According to r²SCAN+rVV10, a surface Si atom (bonded to 4 Co and 2 Si, and to Ti of the adsorbate; 1.4 Å below the adsorbate-free surface's top heavy atom) beside reacted TiI4 (split into I3Ti (on Co and Si) and I (on Co and Si)) on bare CoSi2(111), ending in a Si-Co-Si trilayer (coverage 0.91 per nm²) (remark: other products may be lower) has a shortest Si-Co bond distance of 2.23 Å, a length of the longest silicon–cobalt bond of 2.39 Å, a shortest Si–Si bond length of 2.59 Å, a maximum Si–Si bond length of 2.61 Å and an interatomic distance of the Si-Ti bond (substrate to adsorbate) of 2.68 Å.